Calculated properties

formula & space group & case & theory & remark & ⁹¹Zr Fermi contact term A_iso [MHz] \\
\hline
monoclinic zirconium oxide & - & Ca at the Zr position adjacent to Cl at the O position, charge -2, spin 1/2, on the O site with 3 Zr at a mean 2.09 Å, about C1 symmetry, nucleus: Zr with 6 O at 2.05 to 2.29 Å and 1 Cl at 2.47 Å, with the most spin & r²SCAN on HSE06 geometries & hardly checked against measurements for such a metal; much of the isotropic part may be the PAW potential's error; the isotropic part is numerically unsure by about 3 MHz; the orbital term is left out, and may be large; the isotropic part lacks core polarization; in a test radical the isotropic part was over 25% off the all-electron value & 45.2 \\
hafnium zirconate (HfZrO₄) & Pc & F at the O position adjacent to Y at the Hf position, polar orthorhombic phase, Hf and Zr in alternate (001) planes, charge -1, spin 1/2, on the O site with 1 Hf and 2 Zr at a mean 2.11 Å, about C1 symmetry, nucleus: Zr with 7 O at 2.07 to 2.21 Å, 3.31 Å from the atom with the most spin & r²SCAN on HSE06 geometries & hardly checked against measurements for such a metal; this charge is never the stable one; much of the isotropic part may be the PAW potential's error; the isotropic part is numerically unsure by about 3 MHz; the orbital term is left out, and may be large; the isotropic part lacks core polarization; in a test radical the isotropic part was over 25% off the all-electron value & 20.9 \\